[r2SCAN+rVV10] SnLiRbSe₂ in C2/m: DOS effective mass m_d* of the conduction band = 0.69 mₑ, effective density of states in the conduction band at 300 K = 1.4e+19 cm⁻³, energy separation between the two lowest conduction bands = 0.58 eV, hole effective mass = 2.5 mₑ, density of states effective mass of holes = 5.3 mₑ, effective density of states at the valence band edge at 300 K = 3e+20 cm⁻³
[r2SCAN+rVV10] ZnSr₂Se₃ in Pnma: DOS effective mass m_d* of the conduction band = 0.61 mₑ, effective density of states in the conduction band at 300 K = 1.2e+19 cm⁻³, energy separation between the two lowest conduction bands = 0.00 eV, hole effective mass = 1.1 mₑ, density of states effective mass of holes = 1.3 mₑ, effective density of states at the valence band edge at 300 K = 3.9e+19 cm⁻³
[r2SCAN+rVV10] K₅OBrCl₂ in Immm: DOS effective mass m_d* of the conduction band = 0.45 mₑ, effective density of states in the conduction band at 300 K = 7.6e+18 cm⁻³, energy separation between the two lowest conduction bands = 1.82 eV, hole effective mass = 1.8 mₑ, density of states effective mass of holes = 6.9 mₑ, effective density of states at the valence band edge at 300 K = 4.5e+20 cm⁻³
[r2SCAN+rVV10] CuNdSrSe₃ in Cmcm: DOS effective mass m_d* of the conduction band = 0.74 mₑ, effective density of states in the conduction band at 300 K = 1.6e+19 cm⁻³, energy separation between the two lowest conduction bands = 0.34 eV, hole effective mass = 0.96 mₑ, density of states effective mass of holes = 1.3 mₑ, effective density of states at the valence band edge at 300 K = 3.9e+19 cm⁻³
[r2SCAN+U] NbMnO₄ in Pm: DOS effective mass m_d* of the conduction band = 4.0 mₑ, effective density of states in the conduction band at 300 K = 2e+20 cm⁻³, energy distance to the next-lowest conduction band with the same spin orientation = 1.07 eV, hole effective mass = 2.0 mₑ, density of states effective mass of holes = 2.2 mₑ, effective density of states at the valence band edge at 300 K = 8.4e+19 cm⁻³
[r2SCAN+U] Ba₂CmMoO₆ in P1̄: DOS effective mass m_d* of the conduction band = 2.0 mₑ, effective density of states in the conduction band at 300 K = 7e+19 cm⁻³, energy distance to the next-lowest conduction band with the same spin orientation = 0.00 eV, hole effective mass = 2.2 mₑ, density of states effective mass of holes = 3.1 mₑ, effective density of states at the valence band edge at 300 K = 1.4e+20 cm⁻³
[r2SCAN+rVV10] NbRb₅S₄Cl₂ in Amm2: DOS effective mass m_d* of the conduction band = 2.1 mₑ, effective density of states in the conduction band at 300 K = 7.8e+19 cm⁻³, energy separation between the two lowest conduction bands = 0.01 eV, hole effective mass = 3.0 mₑ, density of states effective mass of holes = 4.1 mₑ, effective density of states at the valence band edge at 300 K = 2.1e+20 cm⁻³
[r2SCAN] Be₃MgRbF₉ in P6̄c2: DOS effective mass m_d* of the conduction band = 0.62 mₑ, effective density of states in the conduction band at 300 K = 1.2e+19 cm⁻³, energy separation between the two lowest conduction bands = 1.49 eV, hole effective mass = 6.3 mₑ, density of states effective mass of holes = 13 mₑ, effective density of states at the valence band edge at 300 K = 1.1e+21 cm⁻³
[r2SCAN] PuCa₃O₆ in R3̄: DOS effective mass m_d* of the conduction band = 14 mₑ, effective density of states in the conduction band at 300 K = 1.3e+21 cm⁻³, energy distance to the next-lowest conduction band with the same spin orientation = 0.00 eV, energy separation to the opposite-spin conduction band minimum = 0.59 eV, hole effective mass = 21 mₑ, density of states effective mass of holes = 8.3 mₑ
[r2SCAN] CuNa₄O₃ in Cc: DOS effective mass m_d* of the conduction band = 4.6 mₑ, effective density of states in the conduction band at 300 K = 2.5e+20 cm⁻³, energy distance to the next-lowest conduction band with the same spin orientation = 0.00 eV, energy separation to the opposite-spin conduction band minimum = 0.53 eV, hole effective mass = 5.9 mₑ, density of states effective mass of holes = 7.0 mₑ
[r2SCAN] Rb2HfW3O12 in R-3m: DOS effective mass m_d* of the conduction band = 6.5 mₑ, effective density of states in the conduction band at 300 K = 4.2e+20 cm⁻³, energy separation between the two lowest conduction bands = 0.00 eV, hole effective mass = 2.5 mₑ, density of states effective mass of holes = 8.2 mₑ, effective density of states at the valence band edge at 300 K = 5.9e+20 cm⁻³
[r2SCAN+rVV10] CrScK₂Se₄ in P2/m: DOS effective mass m_d* of the conduction band = 1.7 mₑ, effective density of states in the conduction band at 300 K = 5.6e+19 cm⁻³, energy distance to the next-lowest conduction band with the same spin orientation = 0.26 eV, hole effective mass = 0.71 mₑ, density of states effective mass of holes = 1.1 mₑ, effective density of states at the valence band edge at 300 K = 3e+19 cm⁻³
[r2SCAN] Be₂Pm₂GeO₇ in P4̄2₁m: DOS effective mass m_d* of the conduction band = 0.53 mₑ, effective density of states in the conduction band at 300 K = 9.6e+18 cm⁻³, energy separation between the two lowest conduction bands = 0.60 eV, hole effective mass = 16 mₑ, density of states effective mass of holes = 18 mₑ, effective density of states at the valence band edge at 300 K = 1.9e+21 cm⁻³
[r2SCAN+rVV10] C₂₂H₂₈N₂NiO₁₀ in P1̄: DOS effective mass m_d* of the conduction band = 4.2 mₑ, effective density of states in the conduction band at 300 K = 2.1e+20 cm⁻³, energy distance to the next-lowest conduction band with the same spin orientation = 0.21 eV, energy separation to the opposite-spin conduction band minimum = 0.01 eV, hole effective mass = 12 mₑ, density of states effective mass of holes = 7.0 mₑ
[r2SCAN+rVV10] PbSrTe₂ in R3̄m: DOS effective mass m_d* of the conduction band = 0.35 mₑ, effective density of states in the conduction band at 300 K = 5.2e+18 cm⁻³, energy separation between the two lowest conduction bands = 0.44 eV, hole effective mass = 0.49 mₑ, density of states effective mass of holes = 0.45 mₑ, effective density of states at the valence band edge at 300 K = 7.6e+18 cm⁻³
[r2SCAN] Nb₆YKF₁₈ in R3: DOS effective mass m_d* of the conduction band = 38 mₑ, effective density of states in the conduction band at 300 K = 5.9e+21 cm⁻³, energy separation between the two lowest conduction bands = 0.04 eV, density of states effective mass of holes = 29 mₑ, effective density of states at the valence band edge at 300 K = 3.9e+21 cm⁻³, VB1–VB2 splitting = 1.13 eV